First-principles data

Q: What does HSE12s give for aluminum tantalum carbide (Al$_{2}$TaC$_{2}$) (Imm2)?
A: The density of states within about 0.4 eV of the Fermi level is 0.313 states/eV per atom.

Task: estimate the PET-MAD-S 1.6 (machine-learned potential) result for hexaindium heptasulfide (P2$_{1}$/m) (-0.8% uniaxial deformation along [010]).
Answer: energy relative to the unstrained cell 0.342 meV/atom and uniaxial stress, positive in tension -0.600 GPa

Task: estimate the PET-OMat-S (machine-learned potential) result for RhCuAl$_{2}$ intermetallic (P4/mmm).
Answer: lowest optical phonon at the zone centre (negative if imaginary) 126.2 cm⁻¹

Q: What does DFT-LDA give for β-cristobalite SiO2 (I-42d)?
A: The hole mass (harmonic mean over directions) is 2.639 m_e.

Q: What does HISS give for CuFeBi intermetallic (P4/nmm) (+0.8% uniaxial deformation along [001])?
A: The calculated band gap is 0.00 eV.

Q: What does BEEF-vdW give for K$_{2}$NaBi intermetallic (P6$_{3}$/mmc) (remark: without LO-TO splitting)?
A: The highest zone-center phonon frequency is 170 cm⁻¹.

Q: What does SCAN give for CSi$_{7}$Sn$_{4}$ (Pm)?
A: The density of states within about 0.4 eV of the Fermi level is 0.125 states/eV per atom.

Q: What does HSE06+D3 give for In5Ga3Te4Se4 (P3m1) (at 4 GPa)?
A: The calculated band gap is 0.77 eV.

When unstrained CaCuO2 (P4/mmm) is measured, the band gap is 1.5 eV.
Task: estimate the GGA-PBEsol result for infinite-layer CaCuO$_{2}$ ([001]–[100] shear strain: +3.6%).
Answer: calculated band gap 0.00 eV

Q: What does HSE give for Bi$_{2}$O$_{5}$S (Cm) (at 5 gigapascals)?
A: The calculated smallest direct gap is 4.270 eV.

Q: What does r²SCAN give for lithium hexafluoromolybdate(IV) (P312) ((0001) in-plane biaxial strain of -0.5%)?
A: The lattice constant a is 5.035 Å, the lattice constant c is 4.457 Å, the density is 3.798 g/cm³, the mean distance to the nearest neighbour is 1.980 Å, the shortest distance from F to its first shell of neighbours is 1.966 Å and the longest distance from F to its first shell of neighbours is 2.059 Å.

Task: estimate the DFT-LDA result for Sc$_{2}$RuNi intermetallic (Fm$\bar{3}$m).
Answer: calculated band gap 0.00 eV

Q: What does r²SCAN give for CuMnPO5 (P-1)?
A: The net magnetic moment is 0.12 μB per atom.

Task: estimate the rev-vdW-DF2 result for ZrPtS3Se (Cm) (on the lattice of ZrSnS3Se).
Answer: calculated band gap 0.31 eV

Task: estimate the r²SCAN result for Co$_{4}$GeSi (P4/mmm) (lattice parameters set to Pt$_{4}$GeSi values).
Answer: mean distance to the nearest neighbour 2.475 Å and mean distance from the Co site to its 4 nearest neighbours 2.507 Å

Q: What does rSCAN give for Cu$_{2}$GeS$_{4}$Sr (I$\bar{4}$2m)?
A: The formation energy is -0.90 eV per atom.

Task: estimate the r²SCAN result for LuCo2In (Pmma).
Answer: net magnetic moment 0.79 μB per atom

In experiments on Al2Cu (I4/mcm), the formation enthalpy is -40.2 kJ/mol (θ).
Task: estimate the r2SCAN-L result for theta-Al2Cu (I4/mcm).
Answer: formation energy -0.13 eV per atom

Task: estimate the HSE06+D3 result for SeTe$_{2}$ (P6$_{3}$mc) (+3% uniaxial deformation along [0001]).
Answer: lattice constant a 4.030 Å, lattice constant c 13.19 Å, density 5.984 g/cm³, mean distance to the nearest neighbour 2.869 Å, shortest distance from Se to its first shell of neighbours 2.815 Å and longest distance from Se to its first shell of neighbours 2.815 Å

Q: What does r²SCAN give for CoNi$_{6}$Ga intermetallic (P4/mmm)?
A: The net magnetic moment is 0.68 μB per atom.

Task: estimate the GGA-PBEsol result for Ag$_{2}$BGaSe$_{4}$ (I$\bar{4}$).
Answer: volume 21.5 Å³ per atom

Task: estimate the r²SCAN result for D019 Co$_{3}$Mo (P6$_{3}$/mmc).
Answer: density of states within about 0.2 eV of the Fermi level 0.638 states/eV per atom, spin polarisation near the Fermi level 19.22 % and largest spin moment on one atom 0.810 μB

Q: What does WC give for Ge$_{3}$SnTe$_{4}$ (Pmmm) (remark: doubtful: it includes the strain energy of another functional's geometry)?
A: The formation energy is -0.11 eV per atom.

Q: What does r²SCAN give for As$_{6}$BiK$_{3}$Se$_{12}$ (P$\bar{3}$)?
A: The mean electron effective mass is 0.36 electron masses.

Q: What does HSE give for MgNa$_{4}$Se$_{6}$Si$_{2}$ (C2) (-2% uniaxial deformation along [100])?
A: The volume is 23.4 Å³ per atom.

Q: What does vdW-DF-cx give for zirconium tungsten carbide (Zr$_{3}$W$_{3}$C$_{5}$) (Cm) ((001) biaxial strain, ε$_{∥}$ = +2%, ε$_{⊥}$ = 0)?
A: The density of states within about 0.4 eV of the Fermi level is 0.397 states/eV per atom.

Q: What does r2SCAN+rVV10 give for Pd4InSn2Sb (I4/mmm)?
A: The volume is 20.4 Å³ per atom.

Q: What does RPA@PBEsol give for Ti$_{3}$Ni$_{4}$ intermetallic (I4/mmm) (remark: doubtful: it includes the strain energy of another functional's geometry)?
A: The formation energy is -0.31 eV per atom.

Q: What does HSE give for niobium manganese chromium boride (Nb$_{4}$MnCrB$_{4}$) (P4/m)?
A: The formation energy is -0.54 eV per atom.

Q: What does GGA-PBEsol give for Sc$_{2}$SeTe$_{2}$ (Immm)?
A: The formation energy is -1.35 eV per atom.

Q: What does GGA-PBEsol give for copper titanium fluoride (Cu$_{2}$TiF$_{6}$) (P$\bar{3}$1m)?
A: The formation energy is -2.25 eV per atom.

Q: What does PET-OMAD-S (machine-learned potential) give for SrCu2TiS4 (I222) (at 3 GPa)?
A: The volume is 18.8 Å³ per atom.